Calculated properties

We ran r2SCAN meta-GGA on Li2NaPb [Fm-3m] and found that its average DOS within approximately ±0.2 eV of the Fermi level is 0.416 states/eV per atom and its average band velocity magnitude at EF is 6.605 10⁵ m/s.
We ran r2SCAN meta-GGA on rutile-type vanadium(II) fluoride and found that its net magnetic moment μ is 1.00 μB/atom.
We ran WC on MnCoCuPb [#216] and found that its average DOS within approximately ±0.2 eV of the Fermi level is 0.882 states/eV per atom, its average band velocity magnitude at EF is 3.444 10⁵ m/s, its spin polarisation in the vicinity of the Fermi level is -38.82 % and its maximum local spin moment is 3.558 Bohr magnetons.
When RuCoMnNi [#47] is calculated with DFT (PBE) (remark: doubtful), the average DOS within approximately ±0.2 eV of the Fermi level is 1.346 states/eV per atom.
When InYAl₂N₄ [#111] is calculated with DFT (PBEsol), the hole conductivity effective mass (directional harmonic mean) is 1.320 m_0, the Voigt–Reuss–Hill shear modulus is 55.10 GPa, the Young's modulus (Voigt–Reuss–Hill average) is 147.9 GPa, the elastic stiffness constant C11 is 197.2 GPa and the elastic stiffness constant C12 is 131.0 GPa.
We ran PET-MAD-S 1.6 (machine-learned potential) on C14 HfAl₂ [#194] (ε_biax = -1.6% in the (0001) plane) and found that its volume per atom is 16.6 Å³ per atom.
When Co₂ReCrO₆ [#146] is calculated with PBE+U, the volume per atom is 10.7 Å³ per atom.
We ran DFT-LDA on PbZnSSe [#156] ([0001] axis strained uniaxially by -1.5%) (remark: without LO-TO splitting) and found that its top zone-centre optical mode is 276 cm-1.